Calculated properties

(100)-oriented MnCoAs surface (#129), 9.0 Å thick film | GGA-PBEsol | calculated energy gap 0.00 eV
Cd4TeS3 (#215) | PBEsol+D3(BJ) | mh* (harmonic average over directions) 0.234 m₀ | isotropic shear modulus μ (Hill approximation) 13.75 GPa | Young's modulus (Voigt–Reuss–Hill average) 38.30 GPa | formation energy referenced to the F-43m phases of CdTe and CdS 28.68 meV per atom | VRH Poisson's ratio 0.393 | longitudinal sound velocity vl (polycrystalline) 3.843 km s⁻¹
(100)-oriented In2GaSb3 surface (#119), 6.8 Å thick film | LDA (remark: doubtful: it includes the strain energy of another functional's geometry) | surface formation energy 0.61 J m-2
Mo2S3Se (#164) | PBE+D3(BJ) | a 3.179 Å | lattice constant c 24.45 Å
Ni3AgIn8 (#89) | SevenNet-0 (machine-learned potential) | E_form -0.11 eV atom⁻¹
FeSb2, (010)-oriented slab, ~13 Å thick | GGA-PBE | a 3.313 Å | lattice constant b 5.752 Å | average nearest-neighbor distance 2.564 Å | thickness between the outermost atoms 11.83 Å
Hf3ZrO8 (#38), Y(Hf) (site 1 of 2), 1 out of 6 | PET-OMat-S (machine-learned potential) | substitution energy E_sub 2.10 eV
WTiO4 (#119) | GGA-PBE | a 3.933 Å | lattice constant c 8.706 Å | density 7.291 g/cm³ | average nearest-neighbor distance 1.969 Å | shortest nearest-neighbor distance 1.968 Å
(11-20)-oriented HfWVC3 surface (#156), 6.3 Å thick film | GGA-PBE | average nearest-neighbor distance 2.031 Å | slab thickness d between the centres of the outermost atoms 4.785 Å | shortest nearest-neighbor distance 1.932 Å
(010)-oriented SnGeSTe surface (#8), 8.4 Å thick film | BLYP | calculated energy gap 0.89 eV
Bi2FeAlO6 (#146), Ge(Al), 1 out of 4 | GGA-PBEsol | net magnetic moment of the simulation cell (spin only) 19 μ_B | maximum spin magnetic moment on a single atom 3.888 μ_B
Pb3SnI8 (#10), two-dimensional crystal, 1L nanosheet | PBE+D3(BJ) | E_form -0.83 eV atom⁻¹
NaLi3F4 (#221) | r²SCAN+D4 | calculated energy gap 9.00 eV
fcc Au | GGA-PBE | N(E) within ~0.2 eV of EF 0.291 states/eV per atom | average Fermi velocity 13.31 10⁵ m/s
Hf2ZrS3Se3 (P3m1) | GGA-PBEsol (remark: doubtful: it includes the strain energy of another functional's geometry) | E_form -1.58 eV atom⁻¹
Zr3CN (#161), Se(N), 1 out of 6 | r²SCAN | N(E) within ~0.4 eV of EF 0.562 states/eV per atom
K2PdF4 (#139) | GGA-PBEsol | E_form -2.09 eV atom⁻¹
(11-20)-oriented InGa3P4 surface (#156), 4.0 Å thick film | GGA-PBE | surface formation energy 0.47 J m-2
rock-salt NaBr, neutral Cu(i), supercell size: 32 atoms | PBEsol+D3(BJ) | calculated largest eigenvalue gap in the neighborhood of the Fermi level 2.664 eV | calculated energy separation between the highest filled and lowest empty states 0.000 eV [observed: undoped NaBr (Fm-3m): band gap 7.7 eV (single crystal)]
(11-20)-oriented GaAlNP surface (#160), 10.3 Å thick film | r²SCAN | electron affinity χ 4.20 eV
Sc3Al2N5 (#71) | LDA | density 4.325 g/cm³ | average nearest-neighbor distance 2.106 Å | a 3.023 Å | lattice constant b 4.352 Å | lattice constant c 15.11 Å | mean Al–neighbor distance (6 nearest neighbors) 2.122 Å
CoAs (Pnma) | GGA-PBE | N(E) within ~0.2 eV of EF 0.621 states/eV per atom | spin polarisation in the vicinity of the Fermi level 11.82 % | maximum spin magnetic moment on a single atom 0.247 μ_B
CdZn2S3 (#146), P(S) (site 4 of 4), 1 out of 12 | LDA (remark: doubtful) | net magnetic moment of the simulation cell (spin only) 0.472 μ_B | maximum spin magnetic moment on a single atom 0.208 μ_B
Sb2NbVO10 (#6) | GGA-PBEsol (remark: doubtful) | effective mass of electrons 0.59 m₀